formula	case	functional	remark	result
α-cristobalite SiO2(101) surface with 4.9 OCH3 groups per nm²	etch step (*O)3Si(OCH3) + HF(g) + NH3(g) → (*O)3SiF + CH3OH(g) + NH3(g) (HF replacing OCH3, with NH3 as the proton's relay), cell area 1.63 nm²	HSE06-D3(BJ)//r2SCAN+rVV10 with a ωB97M-V cluster correction	not checked against measurements	co-adsorption energy of both molecules before reaction (negative if bound) -0.98 eV; reaction energy (from the separated reactants to the separated products) -0.23 eV; reaction energy (from the separated reactants to the adsorbed products, before desorption) -0.98 eV; desorption energy of both gaseous products 0.74 eV
rutile-type GeO2(110) bearing 5.6 terminal F/nm² and 5.6 bridging F/nm² after fluorination	etch step *GeF2 + *O + HF(g) + H2O(g) → *GeF2-F + *O-H + H2O(g) (HF splitting its H-F bond over GeF2 and O, with H2O as the proton's relay), initial Ge coordination: O at 1.84, O at 1.84, O at 1.86, O at 1.86, F at 1.92, F at 1.92 Å, lateral cell area 1.07 nm²	HSE06-D3(BJ)//r2SCAN+rVV10	not checked against measurements; sensitive to the slab's thickness	co-adsorption energy of both molecules before reaction (negative if bound) -0.83 eV
zinc-blende ZnS(110) with one H2S per top Zn, two thirds intact and one third split into SH and H	etch step *Zn + *SH + HF(g) + HF(g) → *Zn-F + HF(g) + H2S(g) (HF turning SH into H2S, with a second HF as the proton's relay), 1.22 nm² supercell	r2SCAN+rVV10	not checked against measurements; the reference surface relaxed to a lower form	co-adsorption energy of both molecules before reaction (negative if bound) -1.04 eV; reaction energy (from the separated reactants to the separated products, at the best site found) 0.09 eV
Ge(110) surface with each topmost Ge atom bonded to one H atom	etch step (*Ge)(*GeH)2GeF + HF(g) + NH3(g) → (*GeH)2GeF2 + *GeH + NH3(g) (HF breaking the Ge-Ge back bond, with NH3 as the proton's relay), cell area 1.36 nm²	HSE06-D3(BJ)//r2SCAN+rVV10	not checked against measurements	co-adsorption energy of both molecules before reaction (negative if bound) -1.01 eV; reaction energy (from the separated reactants to the separated products) 0.13 eV; reaction energy (from the separated reactants to the adsorbed products, before desorption) -0.15 eV; desorption energy of the gaseous product 0.27 eV
β-Si3N4(0001) with 6.0 OH and 6.0 NH per nm²	etch step (*N)2(*NH)Si(OH) + HF(g) + NH3(g) → (*N)(*NH)SiF(OH) + *NH + NH3(g) (HF breaking the Si-N back bond (to *N), with NH3 as the proton's relay), 1.50 nm² cell	rev-vdW-DF2//r2SCAN+rVV10	not checked against measurements; a proton is already shared or passed in the adsorbed state; the surface is metastable, as it has a lower form	co-adsorption energy of both molecules before reaction (negative if bound) -1.50 eV
Si(100)-(2×1), with one Br on each dimer atom	etch step (*Si)2(*SiBr)SiBr + H2O(g) + H2O(g) → (*Si)2(*SiBr)Si(OH) + HBr(g) + H2O(g) (H2O replacing Br, with a second H2O as the proton's relay), 1.18 nm² cell	HSE06-D3(BJ)//r2SCAN+rVV10	not checked against measurements	co-adsorption energy of both molecules before reaction (negative if bound) -0.57 eV; reaction energy (from the separated reactants to the separated products) 0.32 eV; reaction energy (from the separated reactants to the adsorbed products, before desorption) -0.45 eV; desorption energy of both gaseous products 0.77 eV
hydroxylated monoclinic ZrO2(001), with 7.5 bridging OH per nm²	etch step *Zr + *OH + HF(g) + H2O(g) → *Zr-F + H2O(g) + H2O(g) (HF turning OH into H2O, with H2O as the proton's relay), 1.07 nm² cell	HSE06-D3(BJ)//r2SCAN+rVV10	not checked against measurements	co-adsorption energy of both molecules before reaction (negative if bound) -1.46 eV; reaction energy (from the separated reactants to the separated products) 0.03 eV; reaction energy (from the separated reactants to the separated products, at the best site found) -0.42 eV; reaction energy (from the separated reactants to the adsorbed products, before desorption) -1.15 eV
hydroxylated wz-ZnO(0001) with 5.6 bridging OH per nm²	etch step *Zn + *OH + HF(g) + NH3(g) → *Zn-F + H2O(g) + NH3(g) (HF turning OH into H2O, with NH3 as the proton's relay), cell area 1.08 nm²	r2SCAN+rVV10	not checked against measurements; the polar slab has an unscreened field	co-adsorption energy of both molecules before reaction (negative if bound) -1.31 eV; reaction energy (from the separated reactants to the separated products) -0.17 eV; reaction energy (from the separated reactants to the separated products, at the best site found) -0.50 eV; reaction energy (from the separated reactants to the adsorbed products, before desorption) -2.21 eV